Calculated properties

When neutral antisite hafnium on the nickel sublattice (3-fold site) in HfTi2Ni2Si3 (Pm, monoclinic) (32-atom cell, from the pure elements) is calculated with PET-OMat-S (machine-learned potential), the E_f is 1.50 eV.
When the (001) surface of NiCu8 (I4/mmm) (7.1 Å film) is calculated with r2SCAN (remark: doubtful), the electronic density of states near the Fermi level (within about 0.2 eV) is 0.359 states/eV per atom.
When a cadmium dopant on a lithium site in ferroelectric LiTaO3 (1 in 8) is calculated with r2SCAN, the a-axis length is 5.220 angstrom, the unit-cell edge length c is 13.80 angstrom, the doped-site bond distance d_avg, averaged over the 6 nearest neighbours is 2.348 angstrom and the atomic volume change ΔΩ/Ω_0 is 3.240 %.
When Cu substituting for Ag in Y2RuAgC (P4/mmm) (1 in 6) is calculated with HSE06, the substitution energy E_sub is 0.31 eV.
We ran HSE06 on the neutral platinum vacancy in FePt3 (P63/mmc, hexagonal) (24-atom cell, Pt-rich) (remark: doubtful: it includes the strain energy of another functional's geometry) and found that its E_f is 1.75 eV.
When Zr3SnN (100) (Cmcm, orthorhombic) (6.9 Å film) is calculated with LDA, the electron work function is 3.61 eV.
We ran MACE-MPA-0 (machine-learned potential) on a neutral oxygen interstitial in IrAgCu2Al4 (P3m1, trigonal) (32-atom cell, from the pure elements) and found that its E_f is -2.90 eV.
When Pd2Au16In9 (I4mm, tetragonal) (close pair) is calculated with SevenNet-0 (machine-learned potential), the binding energy E_b of the defect pair (negative for attraction) is 0.028 eV.